r2SCAN run on C at an interstitial site of the (112)[1-10] STGB in θ-CuAl2, 1.21 solute atoms per nm² (remark: may include another fault beside the boundary; a lower structure may exist) finished: shortest C-Al distance = 1.95 Å, expansion normal to the boundary, relative to the clean one = 0.07 Å